DLPNO-CCSD(T)/CBS//B3LYP-D4 plus ωB97M-V/SMD solvation gives the aqueous cleavage of the Si-N bond of Si(NH2)(OH)2-NHSiH3 (a cluster model of silicon nitride) by water (3 further explicit waters, in pure water, associative path) (remark: this method missed its lab check) a G(reactant complex) − G(separated reactants) at 25 °C of 23.8 kJ mol⁻¹, a ΔG(separated reactants → TS1) for Si-O formation with 2 H transfers at 25 °C of 62.2 kJ mol⁻¹, a relative Gibbs energy of intermediate 1 (adduct, 25 °C, separated reactants = 0) of -7.9 kJ mol⁻¹, a ΔG‡(TS2, H transfer) measured from the separated reactants at 25 °C of 40.9 kJ mol⁻¹, a relative free energy at 25 °C of the adduct formed as the second intermediate, with the sum of the isolated reactants set to zero of 39.8 kJ mol⁻¹ and a G(INT3, adduct) − G(separated reactants) at 25 °C of 21.8 kJ mol⁻¹.

ωB97M-V/C-PCM//B3LYP-D4 predicts that the Si–N bond-breaking reaction between HF$_2$⁻ and SiF$_2$-NH in the Si3N4 model ring SiF$_2$NH(SiH$_2$NH)$_2$ under aqueous conditions (3 extra explicit H2O, [etchant] = 1 M, associative pathway) (remark: this method missed its lab check) has a G(reactant complex) − G(separated reactants) at 25 °C of 31.4 kJ mol⁻¹, a relative Gibbs energy of TS1 (Si-F bond forming and H transfer, 25 °C, separated reactants taken as zero) of 48.0 kJ mol⁻¹, a relative Gibbs energy of intermediate 1 (adduct, 25 °C, separated reactants = 0) of 20.3 kJ mol⁻¹, a free energy of the second transition state (Si–O bond formation and hydrogen transfer) with respect to the isolated reactants at 25 °C of 62.0 kJ mol⁻¹, a relative free energy at 25 °C of the adduct formed as the second intermediate, with the sum of the isolated reactants set to zero of -1.6 kJ mol⁻¹ and a ΔG(TS3, Si–N cleavage + H transfer) vs. separated reactants at 25 °C of 9.5 kJ mol⁻¹.

LC-ωPBE-D3(BJ)/SMD//B3LYP-D4 predicts that the SiH(OH)$_2$-NHSiH$_3$ + H$_3$O⁺ acid hydrolysis reaction in water (Si–N cleavage, silicon nitride cluster model) (3 extra explicit H2O, [etchant] = 1 M, associative pathway) (remark: this method missed its lab check) has a G(reactant complex) − G(separated reactants) at 25 °C of 30.4 kJ mol⁻¹, a ΔG$_{IM}$ relative to the sum of the isolated reactants (adduct intermediate, T = 25 °C) of 21.9 kJ mol⁻¹, a Gibbs free energy of TS2 (Si–N bond cleavage with H transfer) relative to the separated reactants at 25 °C of 29.4 kJ mol⁻¹ and a product-complex free energy at 25 °C, referenced to the free reactants of -29.1 kJ mol⁻¹.

ωB97M-V/C-PCM//B3LYP-D4 gives Si–C bond scission by water in the low-k SiOCH cluster model SiF$_3$–CH$_3$ under aqueous conditions (associative pathway in pure water, 2 extra explicit H2O) (remark: this method missed its lab check) a G(reactant complex) − G(separated reactants) at 25 °C of 29.0 kJ mol⁻¹, a Gibbs energy of activation Δ‡G for TS1 measured from the isolated reactants (formation of the Si-O bond, 25 °C) of 31.3 kJ mol⁻¹, a relative Gibbs energy of intermediate 1 (adduct, 25 °C, separated reactants = 0) of 26.9 kJ mol⁻¹, a ΔG‡(TS2, H transfer) measured from the separated reactants at 25 °C of 52.8 kJ mol⁻¹, a relative free energy at 25 °C of the adduct formed as the second intermediate, with the sum of the isolated reactants set to zero of 54.5 kJ mol⁻¹ and a Gibbs energy of the third transition state relative to the separated reactants (Si-C breaks and 2 H transfers, 25 °C) of 162.2 kJ/mol.

ωB97M-V/C-PCM//B3LYP-D4 predicts that the Si(OH)$_3$-NH$_2$ + HF reaction in water (Si–N bond breaking, silicon nitride cluster model) (3 extra explicit H2O, [etchant] = 1 M, associative pathway) (remark: this method missed its lab check) has a G(reactant complex) − G(separated reactants) at 25 °C of 2.9 kJ mol⁻¹, a Gibbs energy of activation Δ‡G for TS1 measured from the isolated reactants (formation of the Si-F bond, 25 °C) of 11.0 kJ mol⁻¹, a ΔG$_{IM}$ relative to the sum of the isolated reactants (adduct intermediate, T = 25 °C) of -44.9 kJ mol⁻¹, a ΔG$_{TS2}$ relative to the free reactants (Si-N breaking, T = 25 °C) of -26.4 kJ mol⁻¹ and a product-complex free energy at 25 °C, referenced to the free reactants of -47.3 kJ mol⁻¹.

ωB97M-V/C-PCM//B3LYP-D4 predicts that the aqueous cleavage of the Si-O bond of Si(CH3)(OCH3)(CH2OC(O)(C(CH3)(=CH2)))-OCH3 by OH⁻ (3 extra explicit H2O, [etchant] = 1 M, associative pathway) (remark: this method missed its lab check) has a G(reactant complex) − G(separated reactants) at 25 °C of 36.3 kJ mol⁻¹, a Gibbs energy of activation Δ‡G for TS1 measured from the isolated reactants (formation of the Si-O bond, 25 °C) of 55.9 kJ mol⁻¹, a ΔG$_{IM}$ relative to the sum of the isolated reactants (adduct intermediate, T = 25 °C) of 25.4 kJ mol⁻¹, a ΔG$_{TS2}$ relative to the free reactants (Si-O breaking, T = 25 °C) of 41.2 kJ mol⁻¹ and a product-complex free energy at 25 °C, referenced to the free reactants of -10.1 kJ mol⁻¹.

ωB97M-V/SMD//B3LYP-D4 predicts that the oxidative attack of aqueous H$_2$O$_2$, together with HCl, on the Si–Ge bond of the SiGe model cluster SiH$_2$(GeH$_3$)-GeH$_3$ (extra explicit H2O: 3, etchant: 1 M and preassociated, oxidation: single-step) (remark: this method missed its lab check) has a G(reactant complex) − G(separated reactants) at 25 °C of 32.1 kJ mol⁻¹, a Gibbs energy of the transition state relative to the separated reactants (Si-O forms, Ge-O forms, Si-Ge breaks, O-O breaks and H transfer, 25 °C) of 139.5 kJ/mol and a product-complex free energy at 25 °C, referenced to the free reactants of -398.1 kJ mol⁻¹.

r²SCAN-D4/SMD//B3LYP-D4 gives Si–N bond cleavage by aqueous OH⁻ in the silicon nitride cluster model Si(NH$_2$)$_2$F-N(SiH$_3$)$_2$ (3 extra explicit H2O, [etchant] = 1 M, associative pathway) (remark: this method missed its lab check) a G(reactant complex) − G(separated reactants) at 25 °C of 30.6 kJ mol⁻¹, a relative Gibbs energy of TS1 (Si-O bond forming and H transfer, 25 °C, separated reactants taken as zero) of 47.5 kJ mol⁻¹, a ΔG$_{IM}$ relative to the sum of the isolated reactants (adduct intermediate, T = 25 °C) of -9.5 kJ mol⁻¹, a ΔG$_{TS2}$ relative to the free reactants (Si-N breaking, T = 25 °C) of 33.1 kJ mol⁻¹ and a product-complex free energy at 25 °C, referenced to the free reactants of -35.6 kJ mol⁻¹.

ωB97M-V/SMD//B3LYP-D4 predicts that In–O bond cleavage in In(OH)$_2$(H$_2$O)-OIn(OH)$_2$(H$_2$O) (a cluster model of In$_2$O$_3$) by F⁻ in aqueous solution (with 3 extra explicit water molecules and 1 M etchant, route where the new group first attaches to the metal) (remark: this method missed its lab check; includes the metal's uptake of water; the metal may hold too few waters; forms with a further bridge, which can be much lower, were left out) has a G(reactant complex) − G(separated reactants) at 25 °C of -16.7 kJ mol⁻¹, a Gibbs energy of activation Δ‡G for TS1 measured from the isolated reactants (formation of the In-F bond, 25 °C) of 7.0 kJ mol⁻¹, a G(intermediate) − G(separated reactants) at 25 °C (bond intact, new non-aqua ligand on the metal) of -33.0 kJ mol⁻¹, a ΔG$_{TS2}$ relative to the free reactants (In-O breaking, T = 25 °C) of -2.1 kJ mol⁻¹ and a product-complex free energy at 25 °C, referenced to the free reactants of -11.4 kJ mol⁻¹.

DLPNO-CCSD(T)/CBS//B3LYP-D4 plus ωB97M-V/SMD solvation predicts that HF attack on an In(OH)$_2$(H$_2$O)-PH$_2$ cluster representing InP with In–P bond rupture in aqueous medium (with 3 extra explicit water molecules and 1 M etchant, route where the new group first attaches to the metal) (remark: this method missed its lab check; includes the metal's uptake of water; the metal may hold too few waters) has a G(reactant complex) − G(separated reactants) at 25 °C of -9.9 kJ mol⁻¹, a free energy of TS1 (H transfer) relative to isolated reactants at 25 °C of 57.5 kJ mol⁻¹, a Gibbs energy of the first intermediate relative to the separated reactants (with the bond whole and no new group other than water on the metal, 25 °C) of 16.4 kJ/mol, a ΔG of the second intermediate vs. separated reactants (bond intact, new ligand other than H2O on the metal, 25 °C) of 4.4 kJ mol⁻¹, a G(TS3, In-P breaking) − ΣG(isolated reactants) at 25 °C of 11.5 kJ mol⁻¹ and a product-complex free energy at 25 °C, referenced to the free reactants of 0.8 kJ mol⁻¹.

r²SCAN-D4/SMD//B3LYP-D4 predicts that HF$_2$⁻-induced Si–C bond scission in Si(CH$_3$)$_3$–CH$_3$ (low-k OSG cluster model) in aqueous solution (3 more waters included explicitly, 1 mol dm⁻³ etchant, proceeds directly with no adduct) (remark: this method missed its lab check) has a G(reactant complex) − G(separated reactants) at 25 °C of 28.8 kJ mol⁻¹, a Gibbs energy of the transition state relative to the separated reactants (Si-F forms, Si-C breaks and H transfer, 25 °C) of 167.6 kJ/mol and a product-complex free energy at 25 °C, referenced to the free reactants of -70.0 kJ mol⁻¹.

ωB97M-V/SMD//B3LYP-D4 gives the wet-etch reaction in which HF in water breaks the Si-Si bond of silicon modeled as a SiH$_2$(OH)-SiH$_2$SiH$_3$ cluster (3 extra explicit H2O, [etchant] = 1 M, associative pathway) (remark: this method missed its lab check) a G(reactant complex) − G(separated reactants) at 25 °C of 23.0 kJ mol⁻¹, a relative Gibbs energy of TS1 (Si-F bond forming and H transfer, 25 °C, separated reactants taken as zero) of 57.1 kJ mol⁻¹, a relative Gibbs energy of intermediate 1 (adduct, 25 °C, separated reactants = 0) of 49.0 kJ mol⁻¹, a G(TS2) − G(separated reactants) for the Si–Si bond-breaking step at 25 °C of 74.8 kJ mol⁻¹, a G(INT2) − G(separated reactants) at 25 °C (bond broken, new group on the center) of 61.6 kJ mol⁻¹ and a product-complex free energy at 25 °C, referenced to the free reactants of -98.0 kJ mol⁻¹.

LC-ωPBE-D3(BJ)/SMD//B3LYP-D4 predicts that the aqueous cleavage of the Si-C bond of SiF3-CH(SiH3)2 (a cluster model of SiC or SiCO) by HF2⁻ (3 further explicit waters, etchant at 1 mol/L, associative path) (remark: this method missed its lab check) has a G(reactant complex) − G(separated reactants) at 25 °C of 27.5 kJ mol⁻¹, a Gibbs energy of activation Δ‡G for TS1 measured from the isolated reactants (formation of the Si-F bond, 25 °C) of 33.8 kJ mol⁻¹, a relative Gibbs energy of intermediate 1 (adduct, 25 °C, separated reactants = 0) of -6.0 kJ mol⁻¹, a free energy of the second transition state (Si–F bond formation and hydrogen transfer) with respect to the isolated reactants at 25 °C of 26.2 kJ mol⁻¹, a relative free energy at 25 °C of the adduct formed as the second intermediate, with the sum of the isolated reactants set to zero of 18.8 kJ mol⁻¹ and a Gibbs energy of the third transition state relative to the separated reactants (Si-C breaks and 3 H transfers, 25 °C) of 106.4 kJ/mol.

LC-ωPBE-D3(BJ)/SMD//B3LYP-D4 predicts that OH⁻ attack in water that cleaves the Ge–O bond of Ge(OH)$_2$F-OSiH$_3$ (a molecular model of SiGe oxide) (3 extra explicit H2O, [etchant] = 1 M, associative pathway) (remark: this method missed its lab check) has a G(reactant complex) − G(separated reactants) at 25 °C of -16.8 kJ mol⁻¹, a ΔG(separated reactants → TS1) for Ge-O formation with 2 H transfers at 25 °C of 9.7 kJ mol⁻¹, a ΔG$_{IM}$ relative to the sum of the isolated reactants (adduct intermediate, T = 25 °C) of -55.4 kJ mol⁻¹, a ΔG$_{TS2}$ relative to the free reactants (Ge-O breaking, T = 25 °C) of -5.6 kJ mol⁻¹ and a product-complex free energy at 25 °C, referenced to the free reactants of -41.1 kJ mol⁻¹.

PBE0-D3(BJ)/SMD//B3LYP-D4 gives the aqueous cleavage of the B-O bond of [B(OH)3-OH]⁻ by H2O2 (keeping its O-O bond) (reactants plus 3 explicit H2O, etchant conc. 1 M, dissociative mechanism) (remark: this method missed its lab check) a G(reactant complex) − G(separated reactants) at 25 °C of -0.1 kJ mol⁻¹, a Gibbs energy of the first transition state relative to the separated reactants (B-O breaks and H transfer, 25 °C) of 43.8 kJ/mol, a G(intermediate) − G(separated reactants) at 25 °C (bond cleaved, no new bond in its place) of -0.3 kJ mol⁻¹, a Gibbs energy at 25 °C of the second transition state, where the boron–oxygen bond forms, referenced to infinitely separated reactants of 30.3 kJ mol⁻¹ and a product-complex free energy at 25 °C, referenced to the free reactants of -5.8 kJ mol⁻¹.

ωB97M-V/SMD//B3LYP-D4 gives aqueous-phase rupture of the Sn–O linkage by HCl in a tin-oxo photoresist modeled as the cluster Sn(OH)$_3$-OSn(OH)$_2$CH$_3$ (extra explicit H2O: 3, etchant: 1 mol/L, preassociated, pathway: metal binds incoming ligand first) (remark: this method missed its lab check; includes the metal's uptake of water; the metal may hold too few waters; forms with a further bridge, which can be much lower, were left out) a G(reactant complex) − G(separated reactants) at 25 °C of -55.4 kJ mol⁻¹, a Gibbs energy of activation Δ‡G for TS1 measured from the isolated reactants (formation of the Sn-Cl bond, 25 °C) of -37.8 kJ mol⁻¹, a G(intermediate) − G(separated reactants) at 25 °C (bond intact, new non-aqua ligand on the metal) of -92.8 kJ mol⁻¹, a ΔG$_{TS2}$ relative to the free reactants (Sn-O breaking, T = 25 °C) of -60.9 kJ mol⁻¹ and a product-complex free energy at 25 °C, referenced to the free reactants of -83.7 kJ mol⁻¹.

LC-ωPBE-D3(BJ)/SMD//B3LYP-D4 predicts that HF attack on a Si(NH$_2$)$_3$-NHSi(CH$_3$)$_3$ cluster representing SiCN with Si–N bond rupture in aqueous medium (3 extra explicit H2O, [etchant] = 1 M, associative pathway) (remark: this method missed its lab check) has a G(reactant complex) − G(separated reactants) at 25 °C of -14.5 kJ mol⁻¹, a Gibbs energy of activation Δ‡G for TS1 measured from the isolated reactants (formation of the Si-F bond, 25 °C) of 5.8 kJ mol⁻¹, a relative Gibbs energy of intermediate 1 (adduct, 25 °C, separated reactants = 0) of -48.5 kJ mol⁻¹, a relative free energy at 25 °C of the adduct formed as the second intermediate, with the sum of the isolated reactants set to zero of -17.0 kJ mol⁻¹, a Gibbs free energy of TS3 (H transfer) relative to the separated reactants at 25 °C of 1.2 kJ mol⁻¹ and a G(INT3, adduct) − G(separated reactants) at 25 °C of -21.1 kJ mol⁻¹.

PBE0-D3(BJ)/SMD//B3LYP-D4 predicts that the cleavage of the Ge–Ge bond in the Ge cluster model GeH(OH)$_2$-GeH$_3$ by aqueous OH⁻ (3 extra explicit H2O, [etchant] = 1 M, associative pathway) (remark: this method missed its lab check) has a G(reactant complex) − G(separated reactants) at 25 °C of 14.6 kJ mol⁻¹, a Gibbs energy of activation Δ‡G for TS1 measured from the isolated reactants (formation of the Ge-O bond, 25 °C) of 36.8 kJ mol⁻¹, a relative Gibbs energy of intermediate 1 (adduct, 25 °C, separated reactants = 0) of 32.7 kJ mol⁻¹, a G(TS2) − G(separated reactants) for the Ge–Ge bond-breaking step at 25 °C of 66.8 kJ mol⁻¹, a G(INT2) − G(separated reactants) at 25 °C (bond broken, new group on the center) of 51.6 kJ mol⁻¹ and a Gibbs free energy of TS3 (H transfer) relative to the separated reactants at 25 °C of 71.9 kJ mol⁻¹.

ωB97M-V/SMD//B3LYP-D4 predicts that Si–N bond cleavage by aqueous H$_2$PO$_4$⁻ in the silicon nitride cluster model Si(NH$_2$)$_3$-NHSiH$_3$ (3 extra explicit H2O, [etchant] = 1 M, associative pathway) (remark: this method missed its lab check) has a G(reactant complex) − G(separated reactants) at 25 °C of 9.8 kJ mol⁻¹, a Gibbs energy of activation Δ‡G for TS1 measured from the isolated reactants (formation of the Si-O bond, 25 °C) of 29.6 kJ mol⁻¹, a relative Gibbs energy of intermediate 1 (adduct, 25 °C, separated reactants = 0) of -18.9 kJ mol⁻¹, a ΔG‡(TS2, H transfer) measured from the separated reactants at 25 °C of -5.8 kJ mol⁻¹, a relative free energy at 25 °C of the adduct formed as the second intermediate, with the sum of the isolated reactants set to zero of -12.2 kJ mol⁻¹ and a G(TS3, Si-N breaking) − ΣG(isolated reactants) at 25 °C of 5.4 kJ mol⁻¹.

ωB97M-V/SMD//B3LYP-D4 gives the aqueous cleavage of the Ge-Ge bond of GeH2(GeH3)-GeH3 (a cluster model of germanium) by H2F3⁻ (3 further explicit waters, etchant at 1 mol/L, direct path with no adduct) (remark: this method missed its lab check) a G(reactant complex) − G(separated reactants) at 25 °C of 29.2 kJ mol⁻¹, a G(TS) − G(separated reactants) at 25 °C for forming Ge-F, breaking Ge-Ge and transferring 3 H of 147.8 kJ mol⁻¹ and a product-complex free energy at 25 °C, referenced to the free reactants of 33.2 kJ mol⁻¹.

PBE0-D3(BJ)/SMD//B3LYP-D4 gives the Ge-Ge bond oxidation by aqueous H$_2$O$_2$ in wet etching of germanium (modeled as a Ge(GeH$_3$)$_3$-GeH$_3$ cluster) (concerted oxidation with 3 additional explicit waters, etchant concentration 1 mol L⁻¹) (remark: this method missed its lab check) a G(reactant complex) − G(separated reactants) at 25 °C of 25.0 kJ mol⁻¹, a Gibbs energy of the transition state relative to the separated reactants (2 Ge-O bonds form, Ge-Ge breaks, O-O breaks and H transfer, 25 °C) of 154.1 kJ/mol and a product-complex free energy at 25 °C, referenced to the free reactants of -304.9 kJ mol⁻¹.

ωB97M-V/C-PCM//B3LYP-D4 gives In-P bond oxidation by H$_2$O$_2$ + H$_3$O⁺ (aqueous, In(OH)$_2$(H$_2$O)-PH$_2$ cluster as a model for InP) (nonconcerted oxidation, 3 additional explicit H₂O, 1 M preformed etchant complex) (remark: this method missed its lab check; includes the metal's uptake of water; the metal may hold too few waters) a G(reactant complex) − G(separated reactants) at 25 °C of -64.7 kJ mol⁻¹, a Gibbs energy of the first intermediate relative to the separated reactants (with the bond whole and no new group other than water on the metal after the oxidant has split, 25 °C) of -381.1 kJ/mol, a Gibbs energy of the second intermediate relative to the separated reactants (with the bond whole and a new group other than water on the metal after the oxidant has split, 25 °C) of -377.0 kJ/mol, a free energy of the In–O bond-forming transition state TS3 relative to the isolated reactants at 25 °C of -370.6 kJ mol⁻¹, a Gibbs energy of the third intermediate relative to the separated reactants (with the bond whole and a new group other than water on the metal after the oxidant has split, 25 °C) of -387.6 kJ/mol and a ΔG‡ of TS4 (In–P bond scission) measured from the separated reactants at 25 °C of -353.1 kJ mol⁻¹.

ωB97M-V/SMD//B3LYP-D4 predicts that Si–Ge bond cleavage in SiH$_3$-GeH$_3$ (a cluster model of SiGe) by F⁻ in aqueous solution (3 extra explicit H2O, [etchant] = 1 M, associative pathway) (remark: this method missed its lab check) has a G(reactant complex) − G(separated reactants) at 25 °C of 35.8 kJ mol⁻¹, a Gibbs energy of activation Δ‡G for TS1 measured from the isolated reactants (formation of the Si-F bond, 25 °C) of 54.2 kJ mol⁻¹, a relative Gibbs energy of intermediate 1 (adduct, 25 °C, separated reactants = 0) of 44.5 kJ mol⁻¹, a G(INT2) − G(separated reactants) at 25 °C (bond broken, new group on the center) of 59.5 kJ mol⁻¹, a ΔG(INT3) vs. separated reactants (bond broken, new group on the center, 25 °C) of 56.4 kJ mol⁻¹ and a TS4 Gibbs energy ΔG referenced to the separate reactants at 25 °C (transfer of hydrogen) of 71.6 kJ mol⁻¹.

ωB97M-V/C-PCM//B3LYP-D4 predicts that the aqueous cleavage of the Si-N bond of Si(OH)2-NH in the ring Si(OH)2NH(SiH2NH)2 (a cluster model of silicon nitride) by F⁻ (3 further explicit waters, etchant at 1 mol/L, associative path) (remark: this method missed its lab check) has a G(reactant complex) − G(separated reactants) at 25 °C of 18.4 kJ mol⁻¹, a Gibbs energy of activation Δ‡G for TS1 measured from the isolated reactants (formation of the Si-F bond, 25 °C) of 46.3 kJ mol⁻¹, a relative Gibbs energy of intermediate 1 (adduct, 25 °C, separated reactants = 0) of 38.8 kJ mol⁻¹, a ΔG‡(TS2, H transfer) measured from the separated reactants at 25 °C of 63.7 kJ mol⁻¹, a relative free energy at 25 °C of the adduct formed as the second intermediate, with the sum of the isolated reactants set to zero of 61.9 kJ mol⁻¹ and a product-complex free energy at 25 °C, referenced to the free reactants of -11.1 kJ mol⁻¹.